Computed values

Experimentally, ZrO2 (Fm-3m) has a zone-centre LO phonon of 680 cm⁻¹ (fluorite). HSE06+D3 gives cubic ZrO2 in No. 225 a maximum phonon frequency at Γ with the non-analytical term correction of 698 cm-1 and a longitudinal-optical (LO) phonon frequency at the Brillouin zone center of 698 cm-1.
r²SCAN0 gives scheelite-type BaWO4 in I41/a a single-crystal elastic constant C33 of 88.4 GPa, a single-crystal elastic constant C44 of 29.8 GPa and a single-crystal elastic constant C66 of 38.0 GPa.
revTPSS gives full-Heusler Pd2HfIn a V/N of 17.2 Å³/atom.
In the lab, CaCO3 (Pnma) shows a formation enthalpy of -1207 kJ/mol (BaCO3 type, 298 K). PBE0 gives aragonite CaCO3 a formation energy of -2.34 eV per atom.